Computed values

antifluorite Na2Te by r2SCAN meta-GGA → computed VBM–CBM gap 2.67 eV
Au2Rb3Br in I4/mmm, tetragonal by HSE06 hybrid DFT → computed minimum direct band gap 3.24 eV
AlMnRu2(331) surface in Fm-3m, cubic by r2SCAN meta-GGA → γ_surf 2.94 J/m2
V3NaO7 in Pnma, orthorhombic by r2SCAN meta-GGA → mean atomic volume 12.5 Å3/atom
Ta2ZrC2 in C2/c, monoclinic by r2SCAN meta-GGA → E_form -0.71 eV atom⁻¹
NaAlSiO4 in P21/m by r2SCAN meta-GGA → E_form -2.85 eV atom⁻¹ [experiment: NaAlSiO4 (nepheline, P63): formation enthalpy = -2110.3 kJ/mol (single crystal)]
WZrCu6S8 in F-43m, cubic by HSE06 with spin-orbit coupling → SOC-induced band gap narrowing (HSE06) 0.06 eV
ZnPo in F-43m by r²SCAN+rVV10 → computed VBM–CBM gap 0.17 eV
NiCo4Zr5 in P4/mmm, tetragonal by r2SCAN meta-GGA → magnetic moment 0.00 μ_B/atom
Fe5Ga2Si in C2/m, (010) surface by r2SCAN meta-GGA → electron work function 4.43 eV
CaCdZn2Te4 in I-42m, (102) surface by r²SCAN+rVV10 → γ_surf 0.38 J/m2
Mg2VO4 in I41/amd by r²SCAN+U → strain at ultimate tensile strength (UTS) 16 %, ideal tensile strength along the c axis 18.2 GPa